HSE predicts that the (N_O + Cuᵢ) complex in alpha-alumina (R-3c, #167) (charge +1, spin 1/2, about C1 symmetry, nucleus: O with 4 Al at 1.89 to 2.12 Å and 1 Cu at 2.04 Å, 2.04 Å from the atom with the most spin) has a net p spin on the atom (in its PAW sphere) of 0.029 electrons.
r²SCAN predicts that Pt₂Si (diplatinum silicide) (I4/mmm, #139) (in shear on (011) along [100], other stresses relaxed) has a volume change (at 8.3% shear strain) of 0.5 %.
HSE06 ΔSCF on r²SCAN geometries predicts that an In_Ga center in GaP (gallium phosphide) (charge 0, atom: Ga with 4 P at 2.35 to 2.36 Å, 3.9 Å from the defect) (remark: such values missed their lab check, which had only other elements; one k-point can split like atoms by about 0.3 eV) has a core-level Ga 2p binding-energy shift (relative to the perfect crystal) of 0.00 eV.
PBEsol ΔSCF on r²SCAN+rVV10 geometries predicts that a surface Hf atom (bonded to 5 O, and to Cl of the adsorbate; 0.6 Å below the adsorbate-free surface's top heavy atom) beside intact adsorbed HfCl4 on pristine (001) facet of m-HfO₂ (coverage 0.95 per nm²) (remark: its lab check passed, but had no case like this; the surface is metastable, as it has a lower form; partly dissociated, with a bond stretched by over 18%; its calibration, in a metal, may not carry over; a bond of the surface opens; less sure for a transition metal in a compound) has a core-level Hf 4f7/2 binding energy (from the vacuum level of the adsorbate-free surface, calibrated to one measured line) of 21.96 eV.
r²SCAN gives wurtzite AlN co-doped with In (16.7% of cation sites) and La (16.7% of cation sites) (stress-free, one quasi-random Al32In8La8N48 cell) a static permittivity perpendicular to c (at fixed strain) of 12.05 and a static permittivity along c (at fixed strain) of 13.86.
ωB97M-V//r²SCAN+rVV10 predicts that the reaction Zr(OiPr)2* + 2 F* → ZrF2(OiPr)2(g) at the added Zr atom (originally bonded to 6 F) on β-ZrF₄(100) with one ZrF₄ adunit (1.54 nm² cell) (remark: not checked against measurements; a state may be metastable) has a desorption energy of the etch product of 2.80 eV.
ωB97M-V//ωB97X-D3(BJ) gives the product complex of the gas-phase ligand exchange HfI4 + Zn(C2H5)2 → Hf(C2H5)I3 + Zn(C2H5)I (singlet) (remark: not checked against measurements) an enthalpy at 298 K relative to the separated reactants of -65.8 kJ/mol.
r²SCAN predicts that a Zn atom (neighbours O at 1.90, 1.95 and 2.09 Å; H at 1.64 Å; nearest metal Zn at 2.92 Å; 1.64 Å from the defect) at an O vacancy holding one H (charge +1; as H on metal; the missing O was bonded to 5 Zn; nearest metals Zn at 1.9 Å, Zn at 2.3 Å, Zn at 2.3 Å, Zn at 2.4 Å and Zn at 2.7 Å) in amorphous Ga-Zn-O with Ga:Zn = 1:5 (remark: such values missed their lab check; a learned potential made the glass) has a quadrupole coupling C_Q of ⁶⁷Zn of 25.9 MHz and a field-gradient asymmetry η of 0.32.
harmonic transition-state theory on RPBE//rev-vdW-DF2 predicts that AlF₂_ads → AlF_ads + F_ads on aluminum-terminated Ni₂Al₃(10-11) has a log10 of the forward rate constant in s⁻¹ (200 °C) of 8.5, a log10 of the forward rate constant in s⁻¹ (300 °C) of 9.2, a log10 of the forward rate constant in s⁻¹ (400 °C) of 9.7 and a log10 of the backward rate constant in s⁻¹ (300 °C, per site at unit coverages) of 5.7.
r²SCAN ΔSCF on r²SCAN+rVV10 geometries predicts that a surface As atom (bonded to 2 Ga and As; 1.0 Å above the adsorbate-free surface's top heavy atom) beside reacted SF6 (split into F3S (with no bond to the surface) and 3 × F (on Ga)) on clean GaAs(110) surface (coverage 0.74 per nm²) (remark: its lab check passed, but had no case like this; its calibration, in a metal, may not carry over; other products may be lower) has a core-level As 3d5/2 binding energy (from the vacuum level of the adsorbate-free surface, calibrated to one measured line) of 45.98 eV.
LAK on r²SCAN geometries gives cubic BN (F-43m) containing 1.3×10²¹ cm⁻³ substitutional Ge on B sites (1.56% site fraction) (periodic array of neutral dopants, at the undoped r2SCAN lattice, no spin-orbit coupling) (remark: not checked against measurements) a Fermi level above the conduction band edge (undoped host with as many electrons in rigid bands) of 0.467 eV and a density of states at the Fermi level (undoped host with as many electrons in rigid bands) of 4.5e+21 per eV per cm³.
RPBE on r²SCAN+rVV10 geometries predicts that the TiN/o-Hf₀.₅Zr₀.₅O₂/TiN stack in short circuit ((001)-oriented Pca2_1 film, N-terminated (111) electrodes) (8 cation planes thick, ordered alloy, rock-salt TiN strained to fit the film, abrupt single-domain model, polarization counted from cubic fluorite, with 1/2 O removed for each outermost cation at its top interface, at the top electrode) (remark: the same calculation in r2SCAN+rVV10 missed its lab check; an electrode reconstructed; includes any change in the interface's bonding) has a change in the electron barrier on polarization switching (pointing away from the electrode minus toward it) of -0.26 eV.
r²SCAN+rVV10 gives the etch reaction 1/2 Y2O3(s) + 3 HCl(g) + 2 pyridine(g) → YCl3(py)2(g) + 1.5 H2O(g) (py = pyridine) of bulk crystalline Y₂O₃ (Ia-3) an overall reaction energy per atom removed of -1.66 eV.
r²SCAN+rVV10//rev-vdW-DF2 predicts that H₂* → 2 H* on acac-precovered Ir(211) (2.2 acac/nm²) (1.82 nm² cell, acac: acetylacetonate) (remark: the same calculation in rev-vdW-DF2 missed its lab check on clean surfaces' barriers; the saddle is mainly another motion than the bond's breaking; the clean surface's value is doubtful; the clean surface's cell may differ in width) has an energy of the transition state less that on the clean surface, both relative to the gas of 0.05 eV.
r²SCAN ΔSCF predicts that a metal with a share of the trapped electrons at interstitial H (charge -1; with two electrons trapped on metals) in In-Ga-Zn oxide (amorphous, 1:4:1 metal atomic ratio) (remark: not checked against measurements; a learned potential made the glass; without the cell's charged background, about 0.2 eV higher per unit of positive charge; some sites may ionize in a larger cell; some sites include a lasting rearrangement of the glass; most sites are probably less stable than at charge +1) has a core-level Zn 2p binding-energy shift (relative to its element's mean in the defect-free film, mean over 6 sites where that is Zn) of -0.25 eV, a core-level Zn 2p binding-energy shift (relative to its element's mean in the defect-free film, lowest of 6 sites where that is Zn) of -0.46 eV and a core-level Zn 2p binding-energy shift (relative to its element's mean in the defect-free film, highest of 6 sites where that is Zn) of 0.08 eV.
RPBE ΔSCF on r²SCAN+rVV10 geometries gives an N atom (bonded to 2 C and Hf, and to Mo of the surface; one of 2 alike) of intact adsorbed Hf(NEtMe)4 on O(2×1)/Mo(110) with threefold-hollow adsorption at θ_O = 0.5 (coverage 0.55 per nm²) (remark: its lab check passed, but had no case like this; at best metastable, as a reacted form is lower) a core-level N 1s binding energy (from the Fermi level, calibrated to one measured line) of 397.70 eV.
r²SCAN+rVV10 gives α-In₂Se₃-type AlGaS₂Se monolayer, atomic planes S/Al/Se/Ga/S from bottom to top (the polar form is the one with its fourfold metal below, uniform polarization reversal at fixed lattice, starting with the fourfold metal below and sixfold above, s is the path length over all atoms) (remark: not checked against measurements) a height of the middle anion above the metals' mean at s = 0.33 Å of 0.30 Å, a height of the middle anion above the metals' mean at s = 0.72 Å of 0.27 Å, a height of the middle anion above the metals' mean at s = 1.06 Å of 0.24 Å, a height of the middle anion above the metals' mean at s = 1.46 Å of 0.17 Å, a height of the middle anion above the metals' mean at s = 1.72 Å of 0.12 Å and a height of the middle anion above the metals' mean at s = 2.07 Å of 0.04 Å.
rev-vdW-DF2 gives the band of the Hf-N stretch of N bonded to two C and Hf (mixed with the rock of CH3 bonded to N; symmetric N-C stretch of CH3 bonded to N; 2 modes per cell) at the reacting site after the step Si-H* + HfCp(NMe2)3 → Si-Hf(C5H5)(NMe2)2* + HNMe2 on 2×1-reconstructed (100) face of silicon with one hydrogen atom chemisorbed on every dimer atom (1.2 nm² cell) (remark: the product may have lower forms) a harmonic wavenumber (intensity-weighted mean) of 526 cm-1.
HISS gives C on O's site with added H near the interface of amorphous SiO2 on amorphous InGaZnO4 (1.7 Å into the amorphous InGaZnO4 from interface 1) (remark: one site in one model; a metastable level in HSE06; the passivant doesn't stay bonded at the defect; includes a wider rearrangement of the stack; an unsure charge correction; the same calculation in HSE06 missed its lab check) a transition level above valence band of amorphous InGaZnO4 (+4/+3) of 2.11 eV.
r²SCAN+rVV10 gives wurtzite AlN co-doped with Mg (8.33% of cation sites) and Zr (8.33% of cation sites) ((0001) film at -3% biaxial strain, one quasi-random Al40Mg4Zr4N48 cell, uniform polarization reversal through the layered hexagonal structure) a mean travel of the anions relative to the cations of 1.265 Å and an effective charge of an anion over its travel of -2.91 e.
r²SCAN-D4//ωB97X-D3(BJ) predicts that the reactant complex of the gas-phase oxidative addition Rh(C2H4)(acac) + HF → RhH(C2H4)(acac)F (singlet; acac: acetylacetonate) (remark: not checked against measurements) has an enthalpy at 298 K relative to the separated reactants of -63.9 kJ/mol.
RPBE predicts that ZnO (zinc oxide) (P6₃mc, #186) (wurtzite structure, under a constant hydrostatic tension of 2 GPa, in tension along [2-1-10], other stresses relaxed, stress and strain counted from the hydrostatic state) has a true tensile stress (at 26.2% tensile strain) of 17.1 GPa.
HSE06 ΔSCF on r²SCAN+rVV10 geometries gives a Cl atom (bonded to Ta) of intact adsorbed TaCl5 on bare GaN(10-10) (coverage 1.01 per nm²) (remark: not checked against measurements; partly dissociated, with a bond stretched by over 18%) a core-level Cl 2p3/2 binding-energy shift (relative to Cl bonded to Ta in gaseous TaCl5, a mean over 5 such atoms) of -2.72 eV.
HSE gives a Ge_Hf center in HfZrO₄ (HZO) (Pc, #7) (net spin 1 μB at charge +1 and 0 μB at charge 0) (remark: such energies were too low in their lab check) a vertical emission energy if radiative (electron capture at charge +1) of 3.40 eV.
PBE0-D3(BJ) on r²SCAN+rVV10 geometries gives the reaction Ta-N + HBr → Ta-Br + H-N of one molecule with one Ta-N bond in Ta₃N₅ glass (at one 2.12 Å bond picked as typical, with the attacked Ta bonded to 6 N, and the leaving N to 4 Ta at angles of 88°, 99° and 171° to the bond) (remark: not checked against measurements; a learned potential made the glass; other bonds change too; the search is unsure in glasses with a metal) an energy of the molecule beside the bond before it reacts (relative to the free gas and the empty glass) of 3.18 eV.
B3LYP-D4/C-PCM predicts that the first intermediate in the aqueous cleavage of the Si-O bond of SiF-O at a corner of the prism Si6O9, on the edge between its two triangles, whose other corners bear H (a cluster model of SiO2) by F⁻ (3 further explicit waters, etchant at 1 mol/L, associative path; at this point: adduct) has a Si-O distance (bond to the leaving group) of 1.670 Å.
r²SCAN+rVV10 predicts that polar orthorhombic Hf₀.₅Zr₀.₅O₂ containing Si on 6.25% of cation sites and uncompensated V_O on 1.56% of O sites (stress-free, one quasi-random Hf15Zr15Si2O63 cell, uniform polarization reversal with oxygen crossing the cation planes, through Pbcm) has a volume per cation site (at the transition state) of 32.74 Å³ and a calculated band gap (at the transition state) of 2.96 eV.
r²SCAN+rVV10 gives the ligand transfer F* + SiBr4 → Br* + SiFBr3, which hands Br to a top Li atom (originally bonded to 5 F) on (100) surface of LiF (1.18 nm² cell) (remark: the saddle may be that of another motion) a zero-point correction to the activation barrier (from the adsorbed state) of 0.02 eV and a zero-point correction to the transition-state energy (relative to the separated reactants) of 0.03 eV.
r²SCAN+rVV10 predicts that the reaction O-Ti(NMe2)3* + OH → O-Ti(NMe2)2(OH)* + NMe2 (ligand's substitution by a radical; following O-H* + Ti(NMe2)4 → O-Ti(NMe2)3* + HNMe2; the grafted Ti is bonded to one O of the surface) on hydroxylated anatase TiO2(001), with 4.7 terminal OH per nm² (1.28 nm² cell) (remark: the starting surface has a lower form) has a zero-point correction to the reaction energy (from the separated reactants to the separated products) of 0.01 eV.
HSE06 on r²SCAN+rVV10 geometries gives antipolar orthorhombic (Pbca) HfO2 with In on 6.25% of the cation sites and compensating vacancies on 1.56% of the O sites (clamped to the polar phase's (111) plane at +2% biaxial strain, in its own lowest orientation, one quasi-random Hf30In2O63 cell) (remark: not checked against measurements) a highest filled level relative to the polar Pca21 film's (aligned at the anions) of -0.08 eV and a lowest empty level relative to the polar Pca21 film's (aligned at the anions) of 0.21 eV.
r²SCAN gives an Au_Ti center in TiSi₂ (titanium disilicide) (Cmcm, #63) (remark: not checked against measurements) a solution energy (against bulk Au and bulk Ti) of 4.63 eV.
HSE06 on r²SCAN geometries gives an O atom (bonded to 3 Ga at 1.82 to 1.93 Å) in amorphous Ga-Zn-O with Ga:Zn = 5:1 (defect-free, quenched sample 7) (remark: such values missed their lab check; a learned potential made the glass) a quadrupole coupling C_Q of ¹⁷O of 6.55 MHz.